Simulation summary

Crystal & Symmetry & System & Functional & Remark & Result \\
\hline
ordered W0.25Mo0.75S2 & #187 & biaxially strained by -1.6% in the (0001) plane & TPSS & doubtful: it includes the strain energy of another functional's geometry & elastic strain energy -4.159 meV/atom \\
α-Ti3AlC2 & - & +1% equibiaxial strain in (0001), other strain components zero & PET-MAD-S 1.6 (machine-learned potential) & - & elastic strain energy 3.195 meV/atom; direction-averaged in-plane stress σ_ip (positive for tension) 3.966 GPa \\